DFT results

Ca4AsS2Cl in I4/mmm, No. 139 by r²SCAN+D3(BJ) -> computed widest gap near the Fermi level 1.669 eV, computed gap between filled and empty levels 1.669 eV